Simulation summary

Task: estimate the RPBE result for a neutral vacancy on the sulfur sublattice (6-fold site) in a sheet of Ta2LiS4 (28 atoms/cell) (remark: doubtful).
Answer: work function Φ 5.45 eV

Task: estimate the DFT (PBEsol) result for beta-iron monoboride(001) surface (5.9 Å thick film).
Answer: total magnetic moment per atom 0.87 μB per atom

Task: estimate the r²SCAN+rVV10 result for CuAgTi4(110) surface (space group P4/mmm) (4.1 Å thick film).
Answer: theoretical bandgap 0.00 eV

Task: estimate the r2SCAN meta-GGA result for EuSrSi4 (space group I-4m2) (remark: doubtful: it includes the strain energy of another functional's geometry).
Answer: E_f -0.49 eV atom⁻¹

Task: estimate the PBE+D3(BJ) result for SnGe(0001) surface (space group R-3m) (21.2 Å thick hydrogen-passivated film) (remark: doubtful).
Answer: electronic density of states near the Fermi level (within about 0.2 eV) 0.022 states/eV per atom

Task: estimate the optB88-vdW result for the (010) surface of LiGaS2 (space group Pna21) (7.9 Å film).
Answer: IP 6.58 eV

Q: What does PBE+D3(BJ) give for InTlTe5 (space group I-4)?
A: The longitudinal sound velocity v_l (polycrystalline) is 2.528 km/s, the polycrystalline transverse sound velocity is 1.521 km/s and the Debye temperature Θ_D from the average sound velocity is 154.0 K.

Q: What does r2SCAN meta-GGA give for HgCd4S5 (space group R3m)?
A: The electron effective mass m* is 0.12 m0.